one extra H2O molecule (intact or dissociated into two OH groups) in amorphous In-Ga-Zn-O (In:Ga:Zn = 10:1:1), Fermi level at the conduction band minimum, against water vapour; DFT-r2SCAN (remark: a learned potential made the glass; not checked against measurements, and a related check on crystals missed; without dispersion); standard deviation over sites beside voids of the formation energy (charge 0, as two hydroxyls) 0.17 eV; standard deviation over sites beside voids of the formation energy (charge 0, as a whole molecule) 0.44 eV
intact N₂ molecule in the interstitial space of amorphous In–Ga–Zn oxide (In/Ga/Zn = 1/3/2), n-type limit with EF at the CBM, vs. N₂ gas; DFT-r2SCAN (remark: a learned potential made the glass; not checked against measurements; without dispersion); std. dev. of E_form over sites bordering voids at charge 0 0.30 eV
one added water molecule (whole or as two hydroxyls) in amorphous In-Zn oxide (In:Zn = 1:5), Fermi level at the conduction band minimum, against water vapour; DFT-HSE06 (remark: a learned potential made the glass; not checked against measurements, and a related check on crystals missed; without dispersion); standard deviation over sites beside voids of the formation energy (charge 0, as two hydroxyls) 0.58 eV; standard deviation over sites beside voids of the formation energy (charge 0, as a whole molecule) 0.64 eV
single water molecule incorporated molecularly or as two hydroxyl groups in melt-quenched amorphous InGaZnO₄ (270 K/ps), Fermi level at the conduction band minimum, against water vapour; DD-PBE0 (remark: a learned potential made the glass; not checked against measurements, and a related check on crystals missed; without dispersion); standard deviation over sites beside voids of the formation energy (charge 0, as two hydroxyls) 0.29 eV; standard deviation over sites beside voids of the formation energy (charge 0, as a whole molecule) 0.24 eV
intact O₂ molecule in the interstitial space of amorphous In–Ga–Zn oxide (In/Ga/Zn = 1/3/6), n-type limit with EF at the CBM, vs. O₂ gas; DFT-r2SCAN (remark: a learned potential made the glass; not checked against measurements, and a related check on crystals missed; without dispersion); std. dev. of E_form over sites bordering voids at charge 0 0.33 eV; std. dev. of E_form over sites bordering voids at charge -1 0.22 eV; std. dev. of E_form over sites bordering voids at charge -2 0.43 eV
interstitial O₂ molecule in a-InZnO with In:Zn = 1:2, n-type limit with EF at the CBM, vs. O₂ gas; HISS (remark: a learned potential made the glass; not checked against measurements, and a related check on crystals missed; without dispersion); std. dev. of E_form over sites bordering voids at charge 0 0.29 eV; std. dev. of E_form over sites bordering voids at charge -1 0.29 eV; std. dev. of E_form over sites bordering voids at charge -2 0.24 eV
one extra H2O molecule (intact or dissociated into two OH groups) in amorphous In-Ga-Zn-O (In:Ga:Zn = 5:1:6), Fermi level at the conduction band minimum, against water vapour; DFT-r2SCAN (remark: a learned potential made the glass; not checked against measurements, and a related check on crystals missed; without dispersion); standard deviation over sites beside voids of the formation energy (charge 0, as two hydroxyls) 0.30 eV; standard deviation over sites beside voids of the formation energy (charge 0, as a whole molecule) 0.36 eV